DFT results

At the r²SCAN+rVV10//rev-vdW-DF2 level, Co(CO)4* → Co(CO)3* + CO* over CoSi(100) terminated by Co and Si, CH3 precoverage 5.1 nm⁻² (surface cell area 1.17 nm²) (remark: the same calculation in rev-vdW-DF2 missed its lab check on clean surfaces' barriers; the barrier may be too low, as DFT didn't follow the whole path; no saddle was found on the path; the slab's lower magnetic state isn't used; the clean surface's value is doubtful; the top lies below the separated reactants or products) shows a shift in the gas-referenced energy maximum of the proposed path relative to the clean surface of 0.83 eV.